Simulation summary

Task: estimate the r2SCAN result for the (11-20) facet of TlCdSbCl$_6$ (#149) (13.7 Å thick layer).
Answer: valence band maximum below the vacuum level 6.86 eV

Task: estimate the r2SCAN result for a 2D form of SnAt$_2$ (#186) (1L).
Answer: valence band maximum below the vacuum level 5.55 eV

Q: What does SOGGA give for the (100) surface of Ga3Al2Sb5 (C2) (4.8 Å film)?
A: The valence band maximum below the vacuum level is 4.39 eV.

Task: estimate the HISS result for a 2D form of CoAlCl$_6$ (#5) (thickness of 3 layers).
Answer: valence band maximum below the vacuum level 9.13 eV

Q: What does LDA+U give for the (11-20) facet of LiCrSe$_2$ (#164) (10.9 Å thick layer)?
A: The valence band maximum below the vacuum level is 5.50 eV.

Q: What does r2SCAN give for the (11-20) facet of ordered In$_{0.5}$Al$_{0.5}$As (#156) (12.4 Å thick layer)?
A: The valence band maximum below the vacuum level is 5.31 eV.

Q: What does PBEsol give for the (11-20) facet of CuIrS$_2$ (#166) (14.3 Å thick layer)?
A: The valence band maximum below the vacuum level is 5.21 eV.

Task: estimate the HSE06 result for an As atom occupying a Sb lattice site (5-fold site) in a sheet of InSb$_2$S$_4$F (1 out of 8) (remark: doubtful).
Answer: valence band maximum below the vacuum level 6.44 eV